At the r2SCAN+rVV10 level, Pm-3m Ti<sub>3</sub>InN (111) covered by R-3m Ti<sub>5</sub>Al<sub>2</sub>C<sub>3</sub> (0001) shows a work per unit area to separate the interface into two free surfaces of 4.90 J/m2, a shortest film–substrate distance of 2.12 angstrom and a Φ(film) − Φ(substrate) of 0.00667 eV.
According to r2SCAN+rVV10, Hf<sub>4</sub>N<sub>3</sub> (R-3m) (partner: Zn(0001)) has an adhesion energy per unit area on Zn(0001) calculated with r2SCAN+rVV10 of 1.96 J/m2, a W<sub>ad</sub>/W<sub>coh</sub> with Zn(0001) (r²SCAN+rVV10) of 1.649 and a r2SCAN+rVV10 interfacial energy with Zn(0001) of 0.70 J/m2.
At the r2SCAN+rVV10 level, Pm-3m strontium titanate (100) covered by P4<sub>2</sub>/mnm tin dioxide (100), lattice match 2 shows a work per unit area to separate the interface into two free surfaces of 1.08 J/m2, a shortest film–substrate distance of 2.01 angstrom and an interface dipole potential of 0.962 eV.
According to DFT (r2SCAN), ZrNb<sub>2</sub>Al<sub>4</sub> (I4/mmm) has a ΔE<sub>f</sub> of -0.47 eV per atom.
At the r2SCAN+rVV10 level, P63/mcm Sc5Si3(0001) on Pm-3m LaSn3(111) shows a work per unit area to separate the interface into two free surfaces of 1.81 J/m2, a shortest film–substrate distance of 2.76 angstrom and a Φ(film) − Φ(substrate) of -1.22 eV.
According to r2SCAN+rVV10, C2/c Ba<sub>2</sub>ZnO<sub>3</sub> (001) covered by Pm-3m HoMg (110) (remark: this method failed a lab check: work of separation) has a work per unit area to separate the interface into two free surfaces of 1.46 J/m2.
At the r2SCAN+rVV10 level, Pa-3 ruthenium diselenide (100) covered by Pm-3m TmAu (111) shows a shortest film–substrate distance of 2.56 angstrom and an interface dipole potential of -2.08 eV.
According to r2SCAN+rVV10, Pbam red lead (100) covered by P-3m1 platinum ditelluride (0001), lattice match 2 (remark: this method failed a lab check: work of separation) has a work per unit area to separate the interface into two free surfaces of 0.353 J/m2.
According to r2SCAN+rVV10 with HSE06 band edges, R-3m Bi<sub>2</sub>Te<sub>2</sub>S (0001) on a P-3m1 hafnium disulfide (0001) substrate has a valence band offset ΔE<sub>v</sub> (positive if lower in the substrate) of 1.38 eV and a conduction band offset ΔE<sub>c</sub> (positive if lower in the substrate) of -0.237 eV.
According to r2SCAN+rVV10 with HSE06 band edges, F-43m beryllium telluride (110) on a Fm-3m sodium oxide (110) substrate, lattice match 2 has a valence band offset ΔE<sub>v</sub> (positive if lower in the substrate) of 2.55 eV and a conduction band offset ΔE<sub>c</sub> (positive if lower in the substrate) of 1.34 eV.
According to r2SCAN+rVV10, C2/m AlWO4(20-1) on P42/mnm GeO2(110) has a work per unit area to separate the interface into two free surfaces of 2.74 J/m2, a shortest film–substrate distance of 1.85 angstrom and an interface dipole potential of -0.791 eV.
According to r2SCAN+rVV10, Pn-3m SiC2N4(100) on P-4m2 AlGaAs2(100) [zincblende (110)], fit 3 has a work per unit area to separate the interface into two free surfaces of 0.890 J/m2, a shortest film–substrate distance of 1.82 angstrom and an interface dipole potential of 1.31 eV.
At the r2SCAN+rVV10 level, P4<sub>2</sub>/nmc hafnium oxide (101) covered by P6<sub>2</sub>22 niobium disilicide (10-10) shows a shortest film–substrate distance of 2.00 angstrom and an interface dipole potential of -0.463 eV.
According to r2SCAN+rVV10, P-3m1 lanthanum oxyselenide (0001) covered by Fm-3m platinum (111), lattice match 3 (remark: this method failed a lab check: work of separation) has a work per unit area to separate the interface into two free surfaces of 1.47 J/m2.
At the r2SCAN+rVV10 with HSE06 band edges level, P63/mmc Hf(10-10) on I222 Ag2BaSnS4(001), fit 2 (remark: this method failed a lab check: a barrier's change between two metals on one substrate) shows a barrier height Φ<sub>Bn</sub> of 0.682 eV and a barrier height Φ<sub>Bp</sub> of 0.639 eV.
According to r2SCAN+rVV10 with HSE06 band edges, a platinum diselenide/PtSTe heterobilayer (remark: this method failed a lab check: barrier for holes) has a valence band offset ΔE<sub>v</sub> (positive if lower in the top layer) of 0.659 eV.
At the DFT (r2SCAN) level, SiGe (110) contacted by niobium-germanium shows a specific interfacial energy of 0.473 J/m2.
At the r2SCAN+rVV10 with HSE06 band edges level, Fm-3m lithium telluride (110) on a P6<sub>3</sub>/mmc InGaO<sub>3</sub> (10-12) substrate shows a valence band offset ΔE<sub>v</sub> (positive if lower in the substrate) of 2.94 eV and a conduction band offset ΔE<sub>c</sub> (positive if lower in the substrate) of 2.57 eV.
At the r2SCAN+rVV10 with HSE06 band edges level, a Fm-3m silver (111)/Fm-3m sodium telluride (111) stack (remark: this method failed a lab check: a barrier's change between two metals on one substrate) shows a barrier height Φ<sub>Bn</sub> of 0.814 eV and a barrier height Φ<sub>Bp</sub> of 1.91 eV.
At the r2SCAN+rVV10 with HSE06 band edges level, Pm-3m KNiF3(100) on Pm-3m SrTiO3(100) shows a valence band offset ΔE<sub>v</sub> (positive if lower in the substrate) of -2.00 eV and a conduction band offset ΔE<sub>c</sub> (positive if lower in the substrate) of 0.904 eV.
At the r2SCAN+rVV10 level, P-4m2 InGaP<sub>2</sub> (100) [zincblende (110)] covered by Fm-3m sodium bromide (100) shows a work per unit area to separate the interface into two free surfaces of 0.238 J/m2, a shortest film–substrate distance of 3.01 angstrom and an interface dipole potential of -0.513 eV.
According to r2SCAN+rVV10, Fm-3m lithium selenide (111) covered by Pmn2<sub>1</sub> Cu<sub>3</sub>AsS<sub>4</sub> (010) has a work per unit area to separate the interface into two free surfaces of 0.337 J/m2, a shortest film–substrate distance of 2.50 angstrom and an interface dipole potential of 0.373 eV.
According to DFT (r2SCAN), aluminum oxyfluoride (Pnma) has a calculated smallest direct gap of 6.18 eV.
According to r2SCAN+rVV10, P-6m2 gallium selenide (0001) covered by R-3m cesium oxide (0001) has a work per unit area to separate the interface into two free surfaces of 0.295 J/m2, a shortest film–substrate distance of 3.63 angstrom and an interface dipole potential of -2.32 eV.
According to r2SCAN+rVV10 with HSE06 band edges, F-43m gallium phosphide (110) on a P-4m2 CdZnTe<sub>2</sub> (100) [zincblende (110)] substrate has a valence band offset ΔE<sub>v</sub> (positive if lower in the substrate) of -0.194 eV and a conduction band offset ΔE<sub>c</sub> (positive if lower in the substrate) of 0.489 eV.
According to r2SCAN+rVV10, Pmn2<sub>1</sub> copper zinc silicon sulfide (110) covered by Fm-3m niobium carbide (100) (remark: this method failed a lab check: work of separation) has a work per unit area to separate the interface into two free surfaces of 0.692 J/m2.
According to r2SCAN+rVV10, R-3m SmSI(0001) on P42/mnm SnO2(100) has a work per unit area to separate the interface into two free surfaces of 0.190 J/m2, a shortest film–substrate distance of 3.17 angstrom and an interface dipole potential of -0.271 eV.
According to DFT (r2SCAN), ReO3-type scandium fluoride has a modulus of elasticity in shear of 44 GPa and an elastic modulus (E) of 115 GPa.
At the r2SCAN+rVV10 with HSE06 band edges level, R-3m boron (10-11) on a Cmc2<sub>1</sub> aluminum tetraoxycarbide (110) substrate shows a valence band offset ΔE<sub>v</sub> (positive if lower in the substrate) of 2.27 eV and a conduction band offset ΔE<sub>c</sub> (positive if lower in the substrate) of -0.887 eV.
At the r2SCAN+rVV10 level, Fm-3m calcium fluoride (110) covered by F-43m aluminum phosphide (110) shows a work per unit area to separate the interface into two free surfaces of 1.25 J/m2, a shortest film–substrate distance of 1.82 angstrom and an interface dipole potential of 3.41 eV.
According to r2SCAN+rVV10, molybdenum (110) on top of rhombohedral perovskite-type lanthanum aluminate (10−14) has an interface distance d<sub>int</sub> of 1.66 angstrom.
At the r2SCAN+rVV10 level, R-3m aluminum carbide (0001) covered by I4/m Nb<sub>21</sub>S<sub>8</sub> (100) (remark: this method failed a lab check: work of separation) shows a work per unit area to separate the interface into two free surfaces of 1.85 J/m2.